| formula | system | experiment | functional | remark | result |
|---|---|---|---|---|---|
| B2 AgCd | 1.5 GPa | - | PBE | without LO-TO splitting | highest-frequency Γ mode without LO–TO splitting 145 cm-1 |
| akimotoite (magnesium metasilicate) | - | formation enthalpy = -1509 kJ/mol (akimotoite, 298 K) | PBEsol | - | formation energy -2.87 eV/atom |